DFT results

amorphous In-Ga-Zn oxide (In:Ga:Zn = 5:1:6), 9 O atoms (those within 4 Å of the defect) at an O vacancy (charge +2; the missing O was bonded to 3 In and 1 Ga; nearest metals In at 2.4 Å, In at 2.5 Å, Ga at 2.6 Å, In at 2.8 Å and Zn at 3.4 Å) by DFT-r2SCAN (remark: not checked against measurements; a learned potential made the glass; without the cell's charged background, about 0.2 eV higher per unit of positive charge) -> mean initial-state O 1s binding-energy shift (relative to the same atoms without the defect) 0.31 eV
indium zinc oxide (amorphous, 2 In per 1 Zn), 15 O atoms (those within 4 Å of the defect) at an O vacancy holding two H (charge 0; as two H on metals; the missing O was bonded to 3 In and 1 Zn; nearest metals In at 2.0 Å, In at 2.1 Å, In at 2.4 Å, Zn at 2.7 Å and In at 3.3 Å) by DFT-r2SCAN (remark: not checked against measurements; a learned potential made the glass) -> mean initial-state O 1s binding-energy shift (relative to the same atoms without the defect) -0.07 eV